Computed values

AlSb (F-43m), Si on Sb's site at the Al core of the 30° Shockley partial, Burgers vector 1/6⟨112⟩, line along ⟨110⟩, glide plane (111), core structure: glide set, with its core atoms paired along the line, one defect per 17.5 Å of line by r²SCAN (remark: not checked against measurements; includes the potential of a charged line, which depends on the cell) => +1/-1 charge-state transition energy at the dislocation core, referenced to the bulk valence band edge 0.40 eV
cubic Si (Fd-3m), Pd dopant on the Si lattice site at the positive (interstitial) Frank partial, Burgers vector 1/3⟨111⟩, line along ⟨110⟩, fault plane (111), core structure: 5/7 ring, with every atom fourfold, one defect per 15.4 Å of line by r²SCAN (remark: not checked against measurements) => charge transition level ε(+1/0) in the bulk, relative to the VBM 0.24 eV, charge transition level ε(0/-1) in the bulk, relative to the VBM 0.66 eV